First-principles data

Formula  Space group  Case  lab value  Theory  Theoretical bandgap energy [eV]
1T-platinum(IV) sulfide  #164  pressure: 1.5 GPa  PtS2 (P-3m1) at ambient pressure: band gap 0.95 eV  GW (G0W0@HSE06)  1.1